- La4PPdS2 (space group #10): HSE electronic DOS in a window of about ±0.4 eV centered on the Fermi energy 0.464 states/eV per atom, arithmetic mean of the Voigt and Reuss shear moduli 35.70 GPa, Hill-averaged Young's modulus 92.49 GPa, Poisson's ratio (Hill) 0.296, isotropic aggregate V_P 4.562 km s⁻¹, transverse wave speed c_T in a polycrystalline solid 2.458 km s⁻¹
- Ge3PdPt7Si5 (space group #6), neutral Ge vacancy defect (next to 2 Ge, 2 Pd and 4 Pt), supercell size: 32 atoms: GGA-PBEsol electronic DOS in a window of about ±0.4 eV centered on the Fermi energy 0.246 states/eV per atom
- Ba3La3MgSe8 (space group #166), neutral La antisite on the Ba site, supercell size: 30 atoms: HSE electronic DOS in a window of about ±0.4 eV centered on the Fermi energy 0.230 states/eV per atom
- Pt3Si (space group #12), substitutional Au on the Pt site (site 1 of 3), on 1 of 24 sublattice sites: DFT-LDA electronic DOS in a window of about ±0.4 eV centered on the Fermi energy 0.322 states/eV per atom
- GaO4Zn3 (space group #121), substitutional Pb on the Ga site, on 1 of 4 sublattice sites: r²SCAN electronic DOS in a window of about ±0.4 eV centered on the Fermi energy 0.087 states/eV per atom
- CMgSbSc2 (space group #10), substitutional B on the C site, on 1 of 6 sublattice sites: GGA-PBEsol electronic DOS in a window of about ±0.4 eV centered on the Fermi energy 0.400 states/eV per atom
- HfPtRhZn (space group #119), neutral Pt vacancy defect, supercell size: 32 atoms: MS-B86bl electronic DOS in a window of about ±0.4 eV centered on the Fermi energy 0.343 states/eV per atom
- PtRhRu3 (space group #156), substitutional Pd on the Rh site (next to 6 Rh and 6 Ru), 25% Pd-doped: HSE electronic DOS in a window of about ±0.4 eV centered on the Fermi energy 0.775 states/eV per atom